DFT results

We ran r²SCAN on Zr<sub>3</sub>SiO in Cmcm, No. 63 and found that its bulk modulus B is 162 GPa. When thallium strontium uranium selenide (Tl<sub>2</sub>SrUSe<sub>4</sub>) in P2/m, No. 10 is calculated with r2SCAN+rVV10 shifted to the HSE06 gap, the calculated absorption onset relative to the band gap is 0.83 eV, the E<sub>onset</sub> (direct absorption, α = 10/μm) is 2.91 eV, the direct contribution to the absorption coefficient at 589 nm is 0.022 per μm and the maximum theoretical PV efficiency for a 0.5-micrometer-thick absorber (direct absorption only) is 9.2 %. We ran r2SCAN+U+rVV10 on CsCuCl<sub>2</sub>F in I4/mmm, No. 139 and found that its magnetic moment is 0.00 μB per atom. We ran r²SCAN on Ca<sub>2</sub>FeSn<sub>2</sub> intermetallic in C2/m, No. 12 and found that its formation energy is -0.45 eV atom⁻¹. We ran r²SCAN on Sc<sub>2</sub>PdAu intermetallic in P4/mmm, No. 123 (remark: metallic, and in good metals electrons carry most of the heat) and found that its κ<sub>el</sub> at 300 K from the Wiedemann–Franz relation is 31 W/(m·K), its Pugh's ductility index (B/G) is 3.15, its longitudinal acoustic velocity is 4.40 km s⁻¹, its transverse speed of sound is 2.08 km s⁻¹, its average speed of sound is 2.34 km s⁻¹, its Debye temperature is 262 K and its minimum lattice thermal conductivity is 0.68 W/(m·K). We ran r²SCAN on LiSc(BH<sub>4</sub>)<sub>4</sub> in Ccc2, No. 37 and found that its electron effective mass along b is 4.0 m0, its effective electron mass in the a direction is 7.6 m0 and its m<sub>e</sub>*[001] is 24 m0. We ran r²SCAN on Rh<sub>5</sub>Be<sub>6</sub>Zn intermetallic in Immm, No. 71 and found that its imaginary part of the interband dielectric function at 0.5 eV is 65, its imaginary part of the interband dielectric function at 0.75 eV is 40, its imaginary part of the interband dielectric function at 1 eV is 25, its imaginary part of the interband dielectric function at 1.25 eV is 20, its imaginary part of the interband dielectric function at 1.5 eV is 17 and its imaginary part of the interband dielectric function at 2 eV is 18. When LiSbO<sub>2</sub> in P2<sub>1</sub>/c, No. 14 is calculated with r2SCAN+rVV10, the density is 4.51 g cm⁻³. We ran r2SCAN+rVV10 on bismuth cadmium indium sulfide (BiCdInS<sub>4</sub>) in Imma, No. 74 and found that its average volume per atom is 24.8 Å^3/atom. When Rb5NpF9 in Cmc21 is calculated with r2SCAN+U, the average volume per atom is 19.5 Å^3/atom. When Ca2Zn3AlGe4 in P-4m2 is calculated with r²SCAN, the average volume per atom is 19.5 Å^3/atom. When BaCoTe2O8 in C2/m is calculated with r2SCAN+U, the energy separation to the next valence band of the same spin is 0.12 eV.